{"compound": "AlCl3 adsorbed on RuAl(110) exposing both Al and Ru atoms", "method": "rev-vdW-DF2", "remark": "this method missed its lab check", "E_ads (negative if bound) [eV]": -2.30, "E_form (ref. Al(s), HCl(g), H2(g)) [eV]": -5.30}
{"compound": "LaF3 surface with (0001) orientation", "system": "ligand transfer F* + AlCl2(CH3) → Cl* + AlFCl(CH3), which hands Cl to a top La atom (originally bonded to 9 F), in-plane supercell area: 1.33 nm2", "method": "transition-state theory on HSE06-D3(BJ)//r2SCAN+rVV10", "remark": "r2SCAN+rVV10 missed its lab check on barriers; a higher saddle may lie on the way; a lower path may exist; other bonds change too; the products lie above the transition state", "log10(k/s⁻¹) from the adsorbed state at 150 °C": 1.6, "log10(k/s⁻¹) from the adsorbed state at 250 °C": 3.6, "log10(k/s⁻¹) from the adsorbed state at 350 °C": 5.0}
{"compound": "Si(111), with one H on each top Si atom", "system": "etch step (*Si)3Si(OCH3) + H2O(g) → (*Si)2Si(OCH3)(OH) + *SiH (H2O breaking the Si-Si back bond), 1.15 nm² cell", "method": "HSE06-D3(BJ)//r2SCAN+rVV10 with a CCSD(T) cluster correction", "remark": "not checked against measurements", "E_ads = E(surface + reactant) − E(surface) − E(reactant) [eV]": -0.24, "reaction energy from separated reactants to product [eV]": 0.00}
{"compound": "clean (110) surface of NiAl", "system": "Mg atom (bonded to 5 C, and to 2 Ni and Al of the surface) of adsorbed MgCp2 (with a ligand detached from its metal), surface coverage 1.08 nm⁻²", "method": "PBEsol ΔSCF on r2SCAN+rVV10 geometries", "remark": "its lab check passed, but had no case like this; partly dissociated, with a bond stretched by over 18%; its calibration, in a metal, may not carry over", "Mg 2p3/2 binding energy (referenced to the Fermi level, calibrated to one measured line) [eV]": 50.26}
{"compound": "SiCl4* dissociation to SiCl3* + Cl* over Si-precovered, Si-terminated Mo3Si(110) (5.9 adatoms/nm²)", "system": "periodic surface cell of 1.35 square nanometres", "method": "RPBE//rev-vdW-DF2", "reverse reaction barrier with respect to separately adsorbed products [eV]": 0.92, "transition-state energy referenced to the vapor-phase reactant [eV]": 1.65}
{"compound": "the aqueous cleavage of the Si-F bond of Si(SiH3)3-F (a cluster model of silicon after a halogen's etch) by acid hydrolysis with H3O⁺", "system": "4 further explicit waters, etchant at 1 mol/L, associative path", "method": "LC-ωPBE-D3(BJ)/SMD//B3LYP-D4", "remark": "this method missed its lab check; in ωB97M-V/SMD it lies below a neighboring minimum, so is no barrier from that side; probably too high, as the hydronium must stay beside the bond", "ΔG‡ of the second TS (Si–F scission with H transfer, 25 °C) measured from the separated reactants [kJ/mol]": 58.1}
{"compound": "product complex of the gas-phase reaction MoO2Br2 + Si(OH)3(Si(OH)3) → MoO2(Si(OH)3)Br + SiBr(OH)3", "system": "singlet; second reactant: a molecular model of an oxygen vacancy, which is an Si-Si bond; surface modeled: silica", "method": "r2SCAN-D4//ωB97X-D3(BJ)", "remark": "not checked against measurements", "H(298 K) − ΣH(free reactants, 298 K) [kJ/mol]": -59.2}
{"compound": "near-interface V_O for SiO2 on the polar c-plane faces of 4H-SiC", "system": "3.5 Å into the amorphous SiO2 from interface 1, the Si face, (0001), of 4H-SiC against SiO2, total charge 0, reaction: Si-Si + HF → Si-F + H-Si", "method": "r2SCAN meta-GGA", "remark": "one path at one site in one model; only one step of a longer route, starting from an intermediate; not checked against measurements", "forward activation energy [eV]": 0.71, "Ea,rev [eV]": 3.28, "reaction energy (negative = exothermic) [eV]": -2.57}
{"compound": "aqueous-phase rupture of the Mo–N linkage in MoO2(OH)-NHMoO2OH, a molecular model of surface-oxidised molybdenum nitride, by water alone", "system": "hydrolysis in pure H₂O, 3 explicit waters in addition to the reactants", "method": "LC-ωPBE-D3(BJ)/SMD//B3LYP-D4", "remark": "this method missed its lab check; includes the metal's uptake of water; the metal may hold too few waters; forms with a further bridge, which can be much lower, were left out", "free energy of the pre-reaction complex with respect to the isolated reactants at 25 °C [kJ/mol]": -28.4, "free energy barrier to Mo–N bond breaking measured from the isolated reactants at 25 °C [kJ/mol]": -4.9, "G(product complex) − G(separated reactants) at 25 °C [kJ/mol]": -87.9}
{"compound": "bare CoSi2(111), ending in a Si-Co-Si trilayer", "system": "ordered monolayer of the phosphonic acid C6H7O3P (R-PO(OH)2 → RPO3H* + ½ H2, R = phenyl), molecules packed at 4.1 per nm², 2 to a cell", "method": "rev-vdW-DF2", "remark": "this kind of calculation missed its lab check; such tilts were far too large; a proton has passed between the heads, so the equation gives their average form; includes a rearrangement of the surface", "average inclination of the tails to the substrate normal [°]": 20.5}
{"compound": "amorphous InGaZnO_x (In/Ga/Zn molar ratio 2/1/3)", "system": "Zn atom (bonded to 4 O; 3.68 Å from the defect) at an O vacancy holding one H (charge -1; as H on metal; the missing O was bonded to 2 In and 2 Zn; nearest metals In at 2.2 Å, In at 2.3 Å, Zn at 2.4 Å, Ga at 2.9 Å and Zn at 3.0 Å)", "method": "LAK on r2SCAN geometries", "remark": "such values missed their lab check; a learned potential made the glass; it may ionize in a larger cell; metals trap two of the electrons, and in HSE06 such forms are almost never as stable as charge +1; the sign means little, as η is near 1", "⁶⁷Zn NMR quadrupolar coupling parameter C_Q [MHz]": -12.2}
{"compound": "atomic Si adsorbed on ferromagnetic Ni(100)", "system": "Si areal density 1.8 nm⁻², minimum-energy site", "method": "BEEF-vdW on rescaled rev-vdW-DF2 geometries", "remark": "the same calculation in rev-vdW-DF2 missed its lab check on pure metals", "Si adsorption energy relative to bulk Si, negative when exothermic [eV]": -1.06}
{"compound": "amorphous InGaZnO_x (In/Ga/Zn molar ratio 3/1/1)", "system": "In atom (with a share of the trapped electrons; neighbours O at 2.13, 2.24, 2.25, 2.26 and 2.31 Å; nearest metal In at 2.89 Å; 2.47 Å from the defect) at an O vacancy holding one H (charge -1; as H on metal; the missing O was bonded to 4 In; nearest metals In at 2.1 Å, In at 2.1 Å, In at 2.5 Å, In at 2.6 Å and In at 2.8 Å)", "method": "r2SCAN ΔSCF", "remark": "not checked against measurements; a learned potential made the glass; it may ionize in a larger cell; metals trap two of the electrons, and in HSE06 such forms are almost never as stable as charge +1; without the cell's charged background, about 0.2 eV higher per unit of positive charge", "In 3d core-level binding energy shift relative to the In average in the defect-free film [eV]": -0.39}
{"compound": "OH⁻-induced cleavage of the Sn-O bond in the Sn(CH3)2(OH)-OSn(OH)2CH3 cluster model of a tin-oxo resist, in aqueous solution", "system": "3 more waters included explicitly, 1 mol dm⁻³ etchant, proceeds by hydrolysis", "method": "ωB97M-V/C-PCM//B3LYP-D4", "remark": "this method missed its lab check; no saddle was found, so a constrained structure stands in for it; includes the metal's uptake of water; the metal may hold too few waters; forms with a further bridge, which can be much lower, were left out", "free energy barrier to Sn–O bond breaking measured from the isolated reactants at 25 °C [kJ/mol]": -26.8}
{"compound": "amorphous InGaZnO_x (In/Ga/Zn molar ratio 3/2/1)", "system": "In atom (bonded to 5 O; 2.83 Å from the defect) at interstitial H (charge +1; as a hydroxyl; nearest metals Ga at 2.5 Å, In at 2.6 Å, In at 2.8 Å, In at 3.1 Å and In at 3.3 Å)", "method": "LAK on r2SCAN geometries", "remark": "such values missed their lab check, which had only other elements; a learned potential made the glass", "¹¹⁵In quadrupolar coupling constant C_Q [MHz]": 109}
{"compound": "quartz (SiO2)", "space_group": "P3221, trigonal", "system": "P–Zr complex (P(Si)–Zr(Si)), charge 0, spin 1/2, about C1 symmetry, nucleus: Zr with 5 O at 1.92 to 2.76 Å, part of the defect, 3.15 Å from the atom with the most spin", "method": "PBEsol on HSE06 geometries", "remark": "this charge is never the stable one", "CQ(⁹¹Zr) [MHz]": 43.6, "Voronoi spin population of the atom [electrons]": 0.004}
{"compound": "monoclinic ZrO2", "space_group": "P21/c", "system": "C on O's site next to Ge on Zr's site, charge -1, spin 1/2, on the O site with 4 Zr at a mean 2.21 Å, about C1 symmetry, nucleus: Zr with 6 O at 2.07 to 2.29 Å and 1 C at 2.50 Å, 2.5 Å from the atom with the most spin", "method": "PBEsol on HSE06 geometries", "remark": "this charge is never the stable one; the isotropic part lacks core polarization", "b(⁹¹Zr) (axial hf coupling, A∥ = a + 2b) [MHz]": -1.94}
{"compound": "the gas-phase ligand exchange PtH(MeCp)(CH3)2 + BH3 → PtH2(MeCp)(CH3) + BH2CH3", "method": "ωB97M-V//ωB97X-D3(BJ)", "Eckart tunnelling factor κ at 100 °C for the highest TS": 1, "Eckart tunnelling factor κ at 200 °C for the highest TS": 1, "Eckart tunnelling factor κ at 300 °C for the highest TS": 1, "Eckart tunnelling factor κ at 400 °C for the highest TS": 1}
{"compound": "Si3Ge (P-4m2) with Te on 0.521% of the Si sites (1.9×10²⁰ cm⁻³)", "system": "ordered alloy, periodic array of neutral dopants, site beside 2 Si and 2 Ge, at the undoped r2SCAN lattice, site symmetry mm2, no spin-orbit coupling", "method": "LAK on r2SCAN geometries", "remark": "the same calculation in HSE06 missed its lab check; another form is close in energy, and other methods may prefer it; the sampled k-points may miss some valleys", "Fermi energy referenced to the VBM [eV]": 1.100, "m*e,opt [mₑ]": 0.498, "unscreened plasma frequency [eV]": 0.723}
{"compound": "layered hexagonal (held flat) GaN with Mg on 8.33% of the cation sites and Zr on 8.33% of the cation sites", "system": "clamped to the wurtzite phase's (0001) plane at +2% biaxial strain, one quasi-random Ga40Mg4Zr4N48 cell", "method": "r2SCAN+rVV10", "CN_eff(N)": 3.4, "mean bond length at N sites [Å]": 1.925}
{"compound": "fluorinated anatase TiO2(101) at 10.3 F/nm²", "system": "reaction Ti* + 4 F* + H(Me2amd)(g) → Ti vacancy + TiF3(Me2amd)(g) + HF(g) (Me2amd = N,N'-dimethylacetamidinate) at a top Ti atom (originally bonded to 4 O and 2 F), in-plane supercell area: 1.16 nm2", "method": "r2SCAN+rVV10", "remark": "this method missed its lab check on which materials etch", "energy of the overall reaction per atom removed [eV]": 3.98}
{"compound": "amorphous InGaZnO_x (In/Ga/Zn molar ratio 2/3/1)", "system": "O atom (bonded to 2 In and 1 Ga; 3.25 Å from the defect) at an O vacancy (charge 0; the missing O was bonded to 2 In and 2 Ga; nearest metals Ga at 1.6 Å, In at 2.0 Å, In at 2.2 Å, Ga at 2.2 Å and Zn at 3.5 Å)", "method": "HSE06 on r2SCAN geometries", "remark": "such values missed their lab check; a learned potential made the glass", "nuclear quadrupole coupling constant C_Q of ¹⁷O [MHz]": 3.62}
{"compound": "interstitial H in the near-interface region of the Si3N4/GaN(1-100) system", "system": "3.4 Å from interface 2 in a-Si3N4, bonded to 1 N for q = +1 and to 1 Si for q = -1", "method": "TASK", "remark": "one site in one model; one charge is only metastable; not converged with the cell's size; the same calculation in HSE06 missed its lab check", "thermodynamic charge-state transition energy (+1/-1) from the valence band top of GaN [eV]": 3.28}
{"compound": "monolayer of MoS2 with S replaced by F at 1.4 per nm²", "system": "recoil ejection of MoF from the surface, E_kick = 15.72 eV away from the surface along its normal, on MoF as a whole incl. bridging ligands, single run, 5 Mo-S and 2 F-Mo anchoring bonds, Mo 1.58 Å below the topmost atom, 1.40 nm² cell, 0 K", "method": "r2SCAN molecular dynamics", "magnetic moment enclosed by the atom-centred spheres of the MoF at a simulation time of 109.09 fs [μB]": 2.63, "magnetic moment enclosed by the atom-centred spheres of the MoF at a simulation time of 132.84 fs [μB]": 3.42, "magnetic moment enclosed by the atom-centred spheres of the MoF at a simulation time of 158.99 fs [μB]": 3.62, "magnetic moment enclosed by the atom-centred spheres of the MoF at a simulation time of 191.4 fs [μB]": 3.90, "magnetic moment enclosed by the atom-centred spheres of the MoF at a simulation time of 230.63 fs [μB]": 3.90, "magnetic moment enclosed by the atom-centred spheres of the MoF at a simulation time of 282.94 fs [μB]": 3.93}